Simulation summary

We ran RPBE on LaNiIn (space group P-62m, #189) (compare: structure) and found that its GGA-RPBE atomic volume is 23.49 Å3/atom and its ΔE_f (RPBE) is -0.462 eV per atom.

When HfV2Ga4 (space group I4/mmm, #139) is calculated with r2SCAN meta-GGA, the ρ is 8.65 g/cm3, the ΔE vs. competing phases is -52 meV per atom, the atomisation energy per atom is 4.31 eV per atom and the electronic density of states at the Fermi level N(E_F) is 0.17 per eV per atom.

We ran PET-MAD corrected by r2SCAN, by classical dynamics on Pb2LaF7 (space group Cm) (element: F, temperature: 800, vacancies: 0) (remark: the mean slope of a curved Arrhenius plot, from simulated cells that differ widely) and found that its Arrhenius barrier E_act for F diffusion in the ideal crystal, by MD with a DFT-corrected force field is 0.37 eV.

When ScPd2Pb (space group Fm-3m, #225) is calculated with r2SCAN+rVV10, the total magnetic moment per atom is 0.00 μB per atom.

We ran HSE06 hybrid DFT on Li2HfBr6 (space group R-3, #148) and found that its computed E_g^dir is 4.47 eV.

We ran VASP (PBEsol) on a crystal of ZnTe with arsenic doping of 10^18.3 per cm³, thermally annealed at 500 °C following 1000 °C growth at anion share 0.5 under hydrogen at 10^−1 bar and found that its log10 p (cm^-3) is 18.94, its acceptor ionization energy E_A is 0.0447 eV, its log10 of the solubility limit in cm⁻³ is 20.22 and its thermodynamic supersaturation is -0.800 eV.

When a (021) slab of Th2Al2C3 (space group Pnnm, #58) is calculated with r2SCAN+rVV10, the surface energy per unit area is 1.76 J/m2.

We ran rev-vdW-DF2 on Pb7BeI16 (space group Cm, #8) and found that its volume is 42.2 Å3/atom.

When Ba2As2O7 (space group Pnma, #62) is calculated with DD-r2SCANH with spin-orbit coupling, the computed bandgap is 7.71 eV.

We ran our DFT code (r2SCAN) on Ge with 10% Si, doped with 10^20.22 cm⁻³ Ga, grown at 900 °C and found that its log10 p (cm^-3) is 20.22, its log10 of the solubility limit in cm⁻³ is 20.92 and its thermodynamic supersaturation is -0.540 eV.

We ran r2SCAN meta-GGA on the (001) surface of LaIrSi (space group P4/nmm) and found that its surface energy per unit area is 0.40 J/m2.

We ran r2SCAN meta-GGA on Pd5As (space group C2/m, #12) and found that its ρ is 11.12 g/cm3, its ΔE vs. competing phases is -17 meV per atom, its atomisation energy per atom is 4.17 eV per atom and its electronic density of states at the Fermi level N(E_F) is 0.49 per eV per atom. As measured, Pd5As (monoclinic) has a density of 11.37 g/cm³ (single crystal, calculated from X-ray cell, X-ray diffraction).